Crystal & Space group & Theory & Remark & Formation energy [eV per atom] \\
\hline
trigonal BHf4Mo2N & P-3m1 & r²SCAN & doubtful: it includes the strain energy of another functional's geometry & -0.40 \\